amorphous SiO2 with 4.1 OH groups/nm², adsorbed product of the step O-SiCl3* + H2O → O-SiCl2(OH)* + HCl (earlier: SiCl4 binds at O-H and loses Cl as HCl), θ = 0.69 nm⁻² / r2SCAN on r2SCAN+rVV10 geometries (remark: one small patch, and a learned potential made the glass; the surface is metastable, as it has a lower form; the product may have lower forms) / vacuum-level shift upon adsorption (vs. the adsorbate-free surface): 0.33 eV